With DFT (PBE), we obtain for a (111)-oriented surface of Pd (18.2 Å film) a mean nearest-neighbour distance of 2.784 angstrom, a geometric slab thickness excluding atomic radii of 15.94 angstrom and a shortest interatomic distance d_min of 2.783 angstrom. With PET-OMAD-S (machine-learned potential), we obtain for Ge2NbTi (space group Cmmm, orthorhombic) a VRH shear modulus G of 43.24 GPa and an E_VRH of 117.3 GPa. With DFT (PBE), we obtain for the (010) surface of AlTaO4 (space group C2/c) (5.0 Å film) (remark: doubtful: it includes the strain energy of another functional's geometry) a surface energy γ of 1.43 J m-2. Calculations on a (100)-oriented surface of B2Fe (space group Pnma, orthorhombic) (7.2 Å film) with LAK yield a work function Φ of 5.07 eV.